RPBE gives phosphorus diffusion in the Rh lattice (remark: the same calculation in r2SCAN missed its lab check) an E_m of the P–vacancy complex on Rh sites of 0.66 eV and a migration barrier of the P interstitial or interstitialcy of 1.97 eV.